DFT results

With r²SCAN+rVV10, we obtain for Ti5Al2C3 MAX phase (biaxially strained by -1% in the (11-20) plane) a density of states within about 0.2 eV of the Fermi level of 0.311 states/eV per atom.

With LDA, we obtain for ZrNb2WC4 (C2/m) a density of states within about 0.2 eV of the Fermi level of 0.396 states/eV per atom.

With SOGGA, we obtain for SrAg3 (P63/mmc) (remark: doubtful) a density of states within about 0.2 eV of the Fermi level of 0.330 states/eV per atom.

With TM, we obtain for BaZrN2 (R-3m) (biaxially strained by +1.6% in the (10-10) plane) (remark: doubtful: the average over energy may be far from the value at the Fermi level itself, and can even change the other way) a density of states within about 0.2 eV of the Fermi level of 0.167 states/eV per atom.

Calculations on HfPt2S2Se4 (P-3m1) (fixed TiPt2S2Se4 cell) with rev-vdW-DF2 yield a density of states within about 0.2 eV of the Fermi level of 0.151 states/eV per atom.

With rVV10, we obtain for 3R-TaSe2 (R3m) (pressure: 6 GPa) a density of states within about 0.2 eV of the Fermi level of 0.801 states/eV per atom and a mean Fermi velocity of 2.810 10⁵ m/s.

Calculations on Re5Al (Cmmm) with WC yield a density of states within about 0.2 eV of the Fermi level of 0.960 states/eV per atom.

With r²SCAN+rVV10, we obtain for Zr3CrIn2C2 (P3m1) a density of states within about 0.2 eV of the Fermi level of 0.261 states/eV per atom, a spin polarisation near the Fermi level of 3.51 % and a largest spin moment on one atom of 2.273 μB.

Calculations on Cu3AuSn6 (R-3m) (uniaxial [0001] strain of -3%) with HSE06 yield a density of states within about 0.2 eV of the Fermi level of 0.341 states/eV per atom, an energy relative to the unstrained cell of 4.857 meV/atom and a uniaxial stress, positive in tension of -2.350 GPa.

With LDA, we obtain for TiCoPtAl (I-4m2) a density of states within about 0.2 eV of the Fermi level of 0.557 states/eV per atom and a mean Fermi velocity of 2.179 10⁵ m/s.

With MGGAC, we obtain for PtBi2SnO6 (R3) a density of states within about 0.2 eV of the Fermi level of 0.485 states/eV per atom.

With PBEsol, we obtain for GdNi2P2 (I4/mmm) a density of states within about 0.2 eV of the Fermi level of 0.339 states/eV per atom, a spin polarisation near the Fermi level of -2.50 % and a largest spin moment on one atom of 6.750 μB.

With LDA, we obtain for Nb2Ti2BiSb (I4mm) (fixed Hf2Ti2BiSb cell) a density of states within about 0.2 eV of the Fermi level of 0.929 states/eV per atom.

With PBEsol, we obtain for Pd6SbTe2 (I4mm) (+1% biaxial strain in the (001) plane) a density of states within about 0.2 eV of the Fermi level of 0.533 states/eV per atom, an energy relative to the unstrained cell of 0.665 meV/atom and a mean in-plane stress, positive in tension of 0.903 GPa.

With SCAN, we obtain for MnHfSb2 (P-3m1) a density of states within about 0.2 eV of the Fermi level of 0.381 states/eV per atom, a mean Fermi velocity of 6.274 10⁵ m/s, a spin polarisation near the Fermi level of -8.30 % and a largest spin moment on one atom of 4.008 μB.

Calculations on Sr2TiNbO6 (I4/m) with optPBE-vdW yield a density of states within about 0.2 eV of the Fermi level of 0.233 states/eV per atom.

Calculations on CaO4 (C2/c) with OFR2 yield a density of states within about 0.2 eV of the Fermi level of 0.845 states/eV per atom.

Calculations on CaPdAg (Imma) with PBEsol yield a density of states within about 0.2 eV of the Fermi level of 0.330 states/eV per atom, a shear modulus (Hill average) of 36.64 GPa, a Young's modulus (Hill average) of 96.54 GPa, a Poisson's ratio (Hill average) of 0.317, a longitudinal speed of sound in a polycrystal of 4.362 km/s and a transverse speed of sound in a polycrystal of 2.257 km/s.

Calculations on Ti3SiO (Cmcm) with rVV10 yield a density of states within about 0.2 eV of the Fermi level of 0.447 states/eV per atom.

Calculations on body-centered cubic Ag (uniaxial [001] strain of +3.6%) with HSE06 yield a density of states within about 0.2 eV of the Fermi level of 0.241 states/eV per atom and a mean Fermi velocity of 16.08 10⁵ m/s.

Calculations on La2RhPt3Sn4 (P-4m2) with LDA yield a density of states within about 0.2 eV of the Fermi level of 0.649 states/eV per atom.

With PBEsol, we obtain for TaCr2CN2 (P3m1) a density of states within about 0.2 eV of the Fermi level of 0.355 states/eV per atom.

With PBEsol, we obtain for ZrMnSb (P4/nmm) a density of states within about 0.2 eV of the Fermi level of 0.714 states/eV per atom.

With BEEF-vdW, we obtain for FeRu7 (Fm-3m) a density of states within about 0.2 eV of the Fermi level of 1.068 states/eV per atom, a spin polarisation near the Fermi level of -17.33 % and a largest spin moment on one atom of 1.830 μB.